DFT results

We ran HSE06 hybrid DFT on Zr4SiC2S in P-6m2 and found that its density of states within about 0.2 eV of the Fermi level is 0.298 states/eV per atom.
When Ti2Au3 in C2/m, #12 is calculated with r2SCAN meta-GGA, the density of states within about 0.2 eV of the Fermi level is 0.733 states/eV per atom, the spin polarisation near the Fermi level is 18.44 % and the largest spin moment on one atom is 0.964 μB.
When Ta3AuZn2 in P4/mmm, #123 is calculated with r²SCAN-L, the density of states within about 0.2 eV of the Fermi level is 0.490 states/eV per atom.
When Mo5Pt3 in Cmmm, #65 is calculated with HSE06 hybrid DFT, the density of states within about 0.2 eV of the Fermi level is 0.546 states/eV per atom, the shear modulus (Hill average) is 136.2 GPa, the Young's modulus (Hill average) is 355.2 GPa, the Poisson's ratio (Hill average) is 0.304, the longitudinal speed of sound in a polycrystal is 5.739 km/s and the transverse speed of sound in a polycrystal is 3.045 km/s.
When Ni5Sb in Cmmm, #65 is calculated with DFT (PBEsol), the density of states within about 0.2 eV of the Fermi level is 1.245 states/eV per atom, the shear modulus (Hill average) is 76.01 GPa, the Young's modulus (Hill average) is 203.0 GPa, the Poisson's ratio (Hill average) is 0.335, the longitudinal speed of sound in a polycrystal is 5.592 km/s and the transverse speed of sound in a polycrystal is 2.784 km/s.
When Pb2SiGe3 in Cm, #8 (P = 4 GPa) is calculated with r2SCAN meta-GGA, the density of states within about 0.2 eV of the Fermi level is 0.058 states/eV per atom.
We ran DFT (PBEsol) on Ti4In2CO in P-3m1, #164 and found that its density of states within about 0.2 eV of the Fermi level is 0.559 states/eV per atom, its shear modulus (Hill average) is 87.04 GPa, its Young's modulus (Hill average) is 216.8 GPa, its elastic constant C11 is 250.5 GPa, its elastic constant C12 is 70.70 GPa and its elastic constant C13 is 97.18 GPa.
When Sc2Ru2Al in Immm (+0.8% biaxial strain in the (001) plane) is calculated with OFR2, the density of states within about 0.2 eV of the Fermi level is 0.652 states/eV per atom.
We ran r²SCAN+SOC on Hf2CuGa in Fm-3m, #225 and found that its density of states within about 0.2 eV of the Fermi level is 0.305 states/eV per atom.
When SnSi7 in P3m1, #156 is calculated with DFT (PBEsol), the density of states within about 0.2 eV of the Fermi level is 0.109 states/eV per atom.
When InLuZn in P-62m, #189 (keeping the MgLuZn lattice) is calculated with HISS (remark: doubtful: it relaxed to a cell whose proportions differ from the given one's by over 8%), the density of states within about 0.2 eV of the Fermi level is 0.425 states/eV per atom.
We ran HISS on LaCuTe in P4/nmm, #129 (keeping the LaAuTe lattice) and found that its density of states within about 0.2 eV of the Fermi level is 0.133 states/eV per atom.
When In2SnPb in I-4m2, #119 (+2% strain along the [010] axis, no transverse cell relaxation) is calculated with PBEsol+D3(BJ), the density of states within about 0.2 eV of the Fermi level is 0.543 states/eV per atom.
When GaAl2As3 in Immm, #71 is calculated with r2SCAN meta-GGA, the density of states within about 0.2 eV of the Fermi level is 0.446 states/eV per atom, the shear modulus (Hill average) is 31.92 GPa, the Young's modulus (Hill average) is 85.26 GPa, the Poisson's ratio (Hill average) is 0.336, the longitudinal speed of sound in a polycrystal is 4.976 km/s and the transverse speed of sound in a polycrystal is 2.476 km/s.
When Sr2PtZn in R3m, #160 is calculated with MS-B86bl, the density of states within about 0.2 eV of the Fermi level is 0.601 states/eV per atom and the mean Fermi velocity is 4.979 10⁵ m/s.
When CdCu6In in P-6m2, #187 is calculated with r2SCAN meta-GGA (remark: doubtful), the density of states within about 0.2 eV of the Fermi level is 0.304 states/eV per atom.